With r²SCAN+rVV10, we obtain for CaNi(CN)$_{2}$ (Cm, #8) a volume of 13.8 Å³ per atom.

Calculations on Bi$_{2}$CdSe$_{4}$ (C2/m, #12) with r²SCAN+rVV10 yield a theoretical band gap of 1.26 eV.